Simulation summary

Task: estimate the r2SCAN result for Remeika phase Ca₃Co₄Sn₁₃.
Answer: 3d-projected electron count per Co site in the occupied bands 8.1, centre of gravity of the occupied Co 3d states with respect to the Fermi energy -1.53 eV, 5s-projected electron count per Sn site in the occupied bands 1.6, centre of gravity of the occupied Sn 5s states with respect to the Fermi energy -7.15 eV, 5p-projected electron count per Sn site in the occupied bands 2.7 and centre of gravity of the occupied Sn 5p states with respect to the Fermi energy -3.20 eV

Task: estimate the r2SCAN result for orthorhombic As₅Sc₄Y (#71).
Answer: 4d-projected electron count per Y site in the occupied bands 2.1, 3d-projected electron count per Sc site in the occupied bands 1.7, 4s-projected electron count per As site in the occupied bands 1.6, centre of gravity of the occupied As 4s states with respect to the Fermi energy -10.61 eV, 4p-projected electron count per As site in the occupied bands 4.1 and centre of gravity of the occupied As 4p states with respect to the Fermi energy -2.54 eV

Task: estimate the r2SCAN result for tetragonal AlHfPt₅ (#123).
Answer: 5d-projected electron count per Hf site in the occupied bands 2.9, centre of gravity of the occupied Hf 5d states with respect to the Fermi energy -3.54 eV, 5d-projected electron count per Pt site in the occupied bands 9.0, centre of gravity of the occupied Pt 5d states with respect to the Fermi energy -3.32 eV, 3p-projected electron count per Al site in the occupied bands 2.3 and centre of gravity of the occupied Al 3p states with respect to the Fermi energy -3.84 eV

Q: What does r2SCAN give for monoclinic Ge₃N₃Sc₂Ti₄ (#15)?
A: The 4p-projected electron count per Ge site in the occupied bands is 2.9, the centre of gravity of the occupied Ge 4p states with respect to the Fermi energy is -3.40 eV, the 2p-projected electron count per N site in the occupied bands is 4.1 and the centre of gravity of the occupied N 2p states with respect to the Fermi energy is -5.29 eV.

Task: estimate the r2SCAN+rVV10 result for FrZnCmS3 (Cmcm).
Answer: 3d-projected electron count per Zn site in the occupied bands 10, occupied Zn 3d band center relative to the valence band maximum -6.14 eV, Cm 6d PDOS per atom integrated over occupied states 2.0, Cm 5f PDOS per atom integrated over occupied states 7.2, mean energy of filled Cm 5f states referenced to the top of the valence band -1.92 eV and 3p-projected electron count per S site in the occupied bands 4.9

Task: estimate the r2SCAN result for orthorhombic B₄MnPr (#55).
Answer: 5d-projected electron count per Pr site in the occupied bands 2.2, centre of gravity of the occupied Pr 5d states with respect to the Fermi energy -3.75 eV, 3d-projected electron count per Mn site in the occupied bands 5.6, centre of gravity of the occupied Mn 3d states with respect to the Fermi energy -2.64 eV, 2p-projected electron count per B site in the occupied bands 2.5 and centre of gravity of the occupied B 2p states with respect to the Fermi energy -3.99 eV

Q: What does r2SCAN+rVV10 give for tetragonal Ag₂Br₇Cs₂Rb (#139)?
A: The 5p-projected electron count per Cs site in the occupied bands is 6.0, the centre of gravity of the occupied Cs 5p states with respect to the Fermi energy is -7.23 eV, the 4p-projected electron count per Rb site in the occupied bands is 6.0, the centre of gravity of the occupied Rb 4p states with respect to the Fermi energy is -9.81 eV, the 4d-projected electron count per Ag site in the occupied bands is 9.6 and the centre of gravity of the occupied Ag 4d states with respect to the Fermi energy is -3.75 eV.

Task: estimate the r2SCAN result for monoclinic Al₁₁CaNb (#12).
Answer: 4d-projected electron count per Nb site in the occupied bands 5.0, centre of gravity of the occupied Nb 4d states with respect to the Fermi energy -2.08 eV, 3p-projected electron count per Al site in the occupied bands 2.1 and centre of gravity of the occupied Al 3p states with respect to the Fermi energy -3.91 eV

Q: What does r2SCAN give for hexagonal Ni₆ScSn₆ (#191)?
A: The 3d-projected electron count per Sc site in the occupied bands is 2.0, the centre of gravity of the occupied Sc 3d states with respect to the Fermi energy is -2.21 eV, the 3d-projected electron count per Ni site in the occupied bands is 9.0, the centre of gravity of the occupied Ni 3d states with respect to the Fermi energy is -1.96 eV, the 5s-projected electron count per Sn site in the occupied bands is 1.4 and the centre of gravity of the occupied Sn 5s states with respect to the Fermi energy is -8.01 eV.

Q: What does r2SCAN+rVV10 give for monoclinic GST (Ge₂Sb₂Te₅) (#8)?
A: The 5s-projected electron count per Te site in the occupied bands is 1.8, the centre of gravity of the occupied Te 5s states with respect to the Fermi energy is -11.19 eV, the 5p-projected electron count per Te site in the occupied bands is 4.2 and the centre of gravity of the occupied Te 5p states with respect to the Fermi energy is -2.71 eV.

Q: What does r2SCAN give for cubic cadmium hexafluorozirconate (CdZrF₆) (#225)?
A: The 4d-projected electron count per Cd site in the occupied bands is 9.9, the occupied Cd 4d band center relative to the valence band maximum is -3.93 eV, the 4d-projected electron count per Zr site in the occupied bands is 1.5, the occupied Zr 4d band center relative to the valence band maximum is -2.25 eV, the 2p-projected electron count per F site in the occupied bands is 5.6 and the occupied F 2p band center relative to the valence band maximum is -1.33 eV.

Q: What does r2SCAN+rVV10 give for Ba3TeO4Br2 (Amm2)?
A: The 5p-projected electron count per Ba site in the occupied bands is 5.9, the occupied Ba 5p band center relative to the valence band maximum is -10.96 eV, the 5s-projected electron count per Te site in the occupied bands is 1.3, the occupied Te 5s band center relative to the valence band maximum is -8.08 eV, the 5p-projected electron count per Te site in the occupied bands is 2.0 and the occupied Te 5p band center relative to the valence band maximum is -3.77 eV.

Task: estimate the r2SCAN result for type IV GdKO₁₂P₄.
Answer: 3p-projected electron count per P site in the occupied bands 1.1, occupied P 3p band center relative to the valence band maximum -5.40 eV, 2p-projected electron count per O site in the occupied bands 5.0 and occupied O 2p band center relative to the valence band maximum -2.63 eV

Q: What does r2SCAN give for Cs2CdP2O7 (Pnma)?
A: The 2p-projected electron count per O site in the occupied bands is 5.1 and the occupied O 2p band center relative to the valence band maximum is -2.60 eV.

Q: What does r2SCAN give for jamesonite (FePb₄S₁₄Sb₆)?
A: The 6s-projected electron count per Pb site in the occupied bands is 2.0, the occupied Pb 6s band center relative to the valence band maximum is -7.82 eV, the 6p-projected electron count per Pb site in the occupied bands is 1.5, the 3d-projected electron count per Fe site in the occupied bands is 6.3, the occupied Fe 3d band center relative to the valence band maximum is -2.99 eV and the 5s-projected electron count per Sb site in the occupied bands is 1.8.

Q: What does r2SCAN give for trigonal BaMgO₈Si₂Sr₂ (#164)?
A: The 5p-projected electron count per Ba site in the occupied bands is 5.9, the occupied Ba 5p band center relative to the valence band maximum is -10.24 eV, the 3p-projected electron count per Si site in the occupied bands is 0.9, the occupied Si 3p band center relative to the valence band maximum is -3.54 eV, the 2p-projected electron count per O site in the occupied bands is 5.3 and the occupied O 2p band center relative to the valence band maximum is -2.06 eV.

Task: estimate the r2SCAN result for Bi2CmTiNbO9 (P21).
Answer: Cm 5f PDOS per atom integrated over occupied states 7.1, mean energy of filled Cm 5f states referenced to the top of the valence band -0.80 eV, 3d-projected electron count per Ti site in the occupied bands 2.0, occupied Ti 3d band center relative to the valence band maximum -3.57 eV, 4d-projected electron count per Nb site in the occupied bands 2.5 and occupied Nb 4d band center relative to the valence band maximum -4.33 eV

Q: What does r2SCAN+rVV10 give for triclinic C₁₆H₂₀MnN₈O₆ (#2)?
A: The 2p-projected electron count per N site in the occupied bands is 3.1, the occupied N 2p band center relative to the valence band maximum is -5.84 eV, the 1s-projected electron count per H site in the occupied bands is 0.6 and the occupied H 1s band center relative to the valence band maximum is -7.49 eV.

Q: What does r2SCAN give for monoclinic Ca₂GaSn₂ (#12)?
A: The 5p-projected electron count per Sn site in the occupied bands is 3.3 and the centre of gravity of the occupied Sn 5p states with respect to the Fermi energy is -2.50 eV.

Q: What does r2SCAN give for Ti2Co2In (Immm)?
A: The 5p-projected electron count per In site in the occupied bands is 2.8 and the centre of gravity of the occupied In 5p states with respect to the Fermi energy is -3.22 eV.

Task: estimate the r2SCAN result for orthorhombic C₃NbZr₂ (#62).
Answer: 4d-projected electron count per Zr site in the occupied bands 2.8, 4d-projected electron count per Nb site in the occupied bands 3.8, 2p-projected electron count per C site in the occupied bands 3.3 and centre of gravity of the occupied C 2p states with respect to the Fermi energy -3.45 eV

Q: What does r2SCAN+U+rVV10 give for trigonal Cl₆Cs₂MgV (#164)?
A: The 5p-projected electron count per Cs site in the occupied bands is 6.0, the occupied Cs 5p band center relative to the valence band maximum is -7.94 eV, the 3d-projected electron count per V site in the occupied bands is 3.7, the occupied V 3d band center relative to the valence band maximum is -0.94 eV, the 3p-projected electron count per Cl site in the occupied bands is 5.7 and the occupied Cl 3p band center relative to the valence band maximum is -3.44 eV.

Task: estimate the r2SCAN+rVV10 result for tetragonal Bi₂Cu₂InO₄S₂ (#139).
Answer: 5s-projected electron count per In site in the occupied bands 0.6, centre of gravity of the occupied In 5s states with respect to the Fermi energy -6.11 eV, 5p-projected electron count per In site in the occupied bands 0.7, centre of gravity of the occupied In 5p states with respect to the Fermi energy -4.54 eV, 2p-projected electron count per O site in the occupied bands 4.9 and centre of gravity of the occupied O 2p states with respect to the Fermi energy -3.64 eV

Task: estimate the r2SCAN result for tetragonal Ni₆SnV (#123).
Answer: 3d-projected electron count per V site in the occupied bands 3.9, centre of gravity of the occupied V 3d states with respect to the Fermi energy -3.00 eV, 3d-projected electron count per Ni site in the occupied bands 8.9, centre of gravity of the occupied Ni 3d states with respect to the Fermi energy -2.32 eV, 5s-projected electron count per Sn site in the occupied bands 1.4 and centre of gravity of the occupied Sn 5s states with respect to the Fermi energy -8.92 eV